Computed values

Task: estimate the r2SCAN result for In3Sn5 (Pmmm).
Answer: distance between the nearest indium and tin atoms 3.18 Å and Sn–Sn nearest-neighbor distance 3.20 Å

Q: What does r²SCAN+rVV10 give for RbPuCl6 (P-31c)?
A: The distance between the nearest plutonium and chlorine atoms is 2.51 Å and the distance between the nearest rubidium and chlorine atoms is 3.31 Å.

Task: estimate the r2SCAN result for PuO(OH) (P21/m).
Answer: distance between the nearest oxygen and hydrogen atoms 0.96 Å and distance between the nearest plutonium and oxygen atoms 2.35 Å

Task: estimate the r²SCAN+rVV10 result for Ca7SBr12 (No. 148).
Answer: distance between the nearest calcium and bromine atoms 2.86 Å and distance between the nearest calcium and sulfur atoms 2.91 Å

Q: What does r2SCAN give for LaGdZn2Sb2O2 (No. 99)?
A: The distance between the nearest gadolinium and oxygen atoms is 2.32 Å, the distance between the nearest lanthanum and oxygen atoms is 2.40 Å and the distance between the nearest zinc and antimony atoms is 2.71 Å.

Task: estimate the r2SCAN result for NbMo4 (C2/m).
Answer: Mo–Mo nearest-neighbor distance 2.70 Å and Nb–Nb nearest-neighbor distance 2.76 Å

Q: What does r2SCAN give for MgGaAlF6 (No. 149)?
A: The distance between the nearest aluminum and fluorine atoms is 1.82 Å, the distance between the nearest magnesium and fluorine atoms is 1.99 Å and the distance between the nearest gallium and fluorine atoms is 2.63 Å.

Q: What does r2SCAN give for LaPtAl (No. 189)?
A: The distance between the nearest platinum and aluminum atoms is 2.67 Å and the distance between the nearest lanthanum and platinum atoms is 3.04 Å.

Q: What does r2SCAN give for CaAg2Zn2 (No. 139)?
A: The Zn–Zn nearest-neighbor distance is 2.44 Å, the distance between the nearest silver and zinc atoms is 2.63 Å and the distance between the nearest calcium and zinc atoms is 3.24 Å.

Q: What does r2SCAN give for Sc4In3 (No. 148)?
A: The distance between the nearest scandium and indium atoms is 2.99 Å and the Sc–Sc nearest-neighbor distance is 3.10 Å.

Q: What does r2SCAN give for InPa(BO3)2 (No. 15)?
A: The distance between the nearest boron and oxygen atoms is 1.36 Å, the distance between the nearest protactinium and oxygen atoms is 2.15 Å and the distance between the nearest indium and oxygen atoms is 2.81 Å.

Q: What does r²SCAN+rVV10 give for BaSr2PbS4 (No. 74)?
A: The distance between the nearest strontium and sulfur atoms is 2.99 Å, the distance between the nearest lead and sulfur atoms is 3.06 Å and the distance between the nearest barium and sulfur atoms is 3.11 Å.

Q: What does r2SCAN give for Co2NiP (No. 82)?
A: The distance between the nearest cobalt and phosphorus atoms is 2.20 Å and the distance between the nearest nickel and phosphorus atoms is 2.20 Å.

Q: What does r²SCAN+U give for NaUO3 (sodium uranate(V)) (No. 161)?
A: The distance between the nearest uranium and oxygen atoms is 2.15 Å and the distance between the nearest sodium and oxygen atoms is 2.37 Å.

Q: What does r2SCAN give for Rb3H3As2O8 (No. 1)?
A: The distance between the nearest hydrogen and oxygen atoms is 1.01 Å, the distance between the nearest arsenic and oxygen atoms is 1.65 Å and the distance between the nearest rubidium and oxygen atoms is 2.82 Å.

Q: What does r2SCAN give for KAgBeF5 (C2/c)?
A: The distance between the nearest beryllium and fluorine atoms is 1.53 Å, the distance between the nearest silver and fluorine atoms is 2.03 Å and the distance between the nearest potassium and fluorine atoms is 2.56 Å.

Task: estimate the r2SCAN result for MnNiCuGa (No. 216).
Answer: distance between the nearest manganese and copper atoms 2.52 Å, distance between the nearest manganese and gallium atoms 2.52 Å and distance between the nearest nickel and copper atoms 2.52 Å

Q: What does r2SCAN give for Pr2Fe17N3 (No. 166)?
A: The distance between the nearest iron and nitrogen atoms is 1.92 Å, the Fe–Fe nearest-neighbor distance is 2.38 Å and the distance between the nearest praseodymium and nitrogen atoms is 2.55 Å.

Task: estimate the r2SCAN result for Ca2Ir5Ga4 (No. 69).
Answer: distance between the nearest iridium and gallium atoms 2.43 Å and distance between the nearest calcium and gallium atoms 3.21 Å

Task: estimate the r²SCAN+rVV10 result for KAg3HfS4 (P-43m).
Answer: distance between the nearest hafnium and sulfur atoms 2.39 Å, distance between the nearest silver and sulfur atoms 2.61 Å and distance between the nearest potassium and sulfur atoms 2.99 Å

Q: What does r²SCAN+rVV10 give for C16H20N2O6 (No. 2)?
A: The distance between the nearest hydrogen and oxygen atoms is 1.02 Å, the distance between the nearest carbon and hydrogen atoms is 1.08 Å, the distance between the nearest carbon and oxygen atoms is 1.22 Å, the distance between the nearest oxygen and nitrogen atoms is 1.32 Å and the C–C nearest-neighbor distance is 1.37 Å.

Q: What does r2SCAN give for Nb6Ir7Al16 (Fm-3m)?
A: The distance between the nearest iridium and aluminum atoms is 2.47 Å and the distance between the nearest niobium and aluminum atoms is 2.78 Å.

Task: estimate the r2SCAN result for Pu2H2TeSe (No. 164).
Answer: distance between the nearest plutonium and hydrogen atoms 2.31 Å, distance between the nearest plutonium and selenium atoms 3.01 Å and distance between the nearest hydrogen and tellurium atoms 3.15 Å

Q: What does r²SCAN+U give for NiCr3(PO4)4 (No. 6)?
A: The distance between the nearest phosphorus and oxygen atoms is 1.49 Å, the distance between the nearest chromium and oxygen atoms is 1.90 Å and the distance between the nearest nickel and oxygen atoms is 1.93 Å.

Q: What does r2SCAN give for Rb2GeF6 (rubidium hexafluorogermanate) (No. 186)?
A: The distance between the nearest germanium and fluorine atoms is 1.80 Å and the distance between the nearest rubidium and fluorine atoms is 2.94 Å.

Q: What does r2SCAN give for ScTi2GaN (No. 123)?
A: The distance between the nearest titanium and nitrogen atoms is 2.05 Å, the distance between the nearest scandium and nitrogen atoms is 2.18 Å and the distance between the nearest scandium and gallium atoms is 2.90 Å.

Task: estimate the r2SCAN result for Ca2RhCu3 (No. 166).
Answer: Cu–Cu nearest-neighbor distance 2.56 Å, distance between the nearest rhodium and copper atoms 2.67 Å and distance between the nearest calcium and rhodium atoms 3.01 Å

Task: estimate the r²SCAN+U result for Cs2TlCeF6 (No. 225).
Answer: distance between the nearest cerium and fluorine atoms 2.28 Å, distance between the nearest thallium and fluorine atoms 2.65 Å and distance between the nearest cesium and fluorine atoms 3.50 Å

Q: What does r2SCAN give for BaNi2Ge2 (No. 62)?
A: The distance between the nearest nickel and germanium atoms is 2.30 Å and the distance between the nearest barium and germanium atoms is 3.34 Å.

Q: What does r²SCAN+rVV10 give for K2Pu2HfTe6 (C2/m)?
A: The distance between the nearest hafnium and tellurium atoms is 2.91 Å, the distance between the nearest plutonium and tellurium atoms is 3.13 Å and the distance between the nearest potassium and tellurium atoms is 3.47 Å.

Task: estimate the r²SCAN+rVV10 result for Na2LiTlCl6 (No. 146).
Answer: distance between the nearest lithium and chlorine atoms 2.48 Å, distance between the nearest thallium and chlorine atoms 2.57 Å and distance between the nearest sodium and chlorine atoms 2.73 Å

Q: What does r2SCAN give for Sc5TiAl3 (P63/mcm)?
A: The distance between the nearest scandium and aluminum atoms is 2.78 Å, the Sc–Sc nearest-neighbor distance is 3.04 Å and the Ti–Ti nearest-neighbor distance is 3.04 Å.